| crystal | symmetry | expt. | method | remark | result |
|---|---|---|---|---|---|
| chalcopyrite ZnSnP<sub>2</sub> | I-42d | - | RPBE | - | highest zone-center phonon frequency with LO-TO splitting 333 cm-1 |
| rhombohedral CuFeO<sub>2</sub> | - | - | optB88-vdW | the same as without the splitting, since it is a metal in optB88-vdW | highest zone-center phonon frequency with LO-TO splitting 664 cm-1 |
| V<sub>2</sub>AlC MAX phase | P6<sub>3</sub>/mmc | - | PBE+D3 | the same as without the splitting, since it is a metal in PBE+D3 | highest zone-center phonon frequency with LO-TO splitting 719 cm-1 |
| NiO | Fm-3m | zone-centre LO phonon 577 cm⁻¹ (298 K, neutron scattering) | BLYP | - | highest zone-center phonon frequency with LO-TO splitting 403 cm-1; LO phonon frequency at Γ 403 cm-1 |
| Ti<sub>3</sub>GeC<sub>2</sub> | P6<sub>3</sub>/mmc | - | SCAN | the same as without the splitting, since it is a metal in SCAN | highest zone-center phonon frequency with LO-TO splitting 681 cm-1 |
| tetragonal SrWO<sub>4</sub> | - | - | BLYP | - | highest zone-center phonon frequency with LO-TO splitting 883 cm-1 |
| rock-salt SrSe | Fm-3m | zone-centre LO phonon 201 cm⁻¹ | r2SCAN | - | highest zone-center phonon frequency with LO-TO splitting 202 cm-1; LO phonon frequency at Γ 202 cm-1 |
| Ti<sub>3</sub>AlC<sub>2</sub> MAX phase | - | - | r2SCAN+D3 | the same as without the splitting, since it is a metal in r²SCAN+D3 | highest zone-center phonon frequency with LO-TO splitting 683 cm-1 |
| zinc-blende ZnSe | - | zone-centre LO phonon 253 cm⁻¹ (Raman scattering) | PBE | - | highest zone-center phonon frequency with LO-TO splitting 235 cm-1; LO phonon frequency at Γ 235 cm-1 |
| YbPO4 | I41/amd | - | revPBE | the same as without the splitting, since it is a metal in revPBE | highest zone-center phonon frequency with LO-TO splitting 985 cm-1 |
| scheelite-type BaMoO<sub>4</sub> | - | - | revPBE | - | highest zone-center phonon frequency with LO-TO splitting 870 cm-1 |
| Ag<sub>2</sub>WO<sub>4</sub> | Pnn2 | - | r2SCAN+D4 | - | highest zone-center phonon frequency with LO-TO splitting 897 cm-1 |